Calculated properties

When Al(acac)(CH₃)* → Al(acac)* + CH₃* on the Rh(100) surface (acac: acetylacetonate) is calculated with r²SCAN+rVV10//rev-vdW-DF2 (remark: the same calculation in rev-vdW-DF2 missed its lab check), the intrinsic activation energy of the surface step, from the adsorbed reactant is 0.70 eV.
We ran optB88-vdW//rev-vdW-DF2 on the NH(a) → H(a) + N(a) dissociation step on the Ir(100) facet (remark: the same calculation in rev-vdW-DF2 missed its lab check) and found that its intrinsic activation energy of the surface step, from the adsorbed reactant is 1.16 eV.
We ran RPBE//rev-vdW-DF2 on HI* → H* + I* on CH₃-precovered Ru(0001) (6.9 CH₃/nm²) (cell cross-section 1.02 nm^2) (remark: the saddle has no imaginary mode on a rigid slab; the saddle is mainly another motion than the bond's breaking) and found that its intrinsic activation energy of the surface step, from the adsorbed reactant is 0.73 eV and its reverse barrier height, Eb,rev, from products at infinite separation on the surface is 2.22 eV.